Calculated properties

## La1 Zn2 (No. 74), under biaxial strain of +0.8% in the (001) plane
AM05 results
DOS within ~0.2 eV of EF: 0.813 states/eV per atom

## Br6 Cs2 Pb1 Sn1 (No. 225), under uniaxial strain of +1.6% in the [001] direction
PBEsol results
electron effective mass m*: 0.15 m₀